compound  space group  functional  ⟨d⟩ from the Sb site to its 3 NNs [Å]
TiSiSb2O  Cm, No. 8  DFT-PBEsol  2.712